Calculated properties

At the PBE level, PrCo3B2 in P6/mmm shows a rigidity modulus of 107 GPa and an E-modulus of 272 GPa.
At the r2SCAN level, Pt3Ge in No. 127 shows a rigidity modulus of 64 GPa and an E-modulus of 175 GPa.
According to r2SCAN, LiNb3Br4 in No. 2 has a rigidity modulus of 12.5 GPa and an E-modulus of 33 GPa.
According to PBE, Ti2NiAs2 in No. 194 has a rigidity modulus of 57 GPa and an E-modulus of 150 GPa.
At the r2SCAN level, Sm2ReMnB4 in No. 11 shows a rigidity modulus of 103 GPa and an E-modulus of 250 GPa.
According to r2SCAN, NbO in No. 221 has a rigidity modulus of 158 GPa and an E-modulus of 394 GPa.
According to r2SCAN, Li2CaMgF6 in P21 has a rigidity modulus of 32 GPa and an E-modulus of 84 GPa.
In experiments on U (Cmcm), the shear modulus is 83.36 GPa (α, polycrystal) and the Young's modulus is 205.94 GPa. According to r2SCAN, U in Cmcm has a rigidity modulus of 122 GPa and an E-modulus of 292 GPa.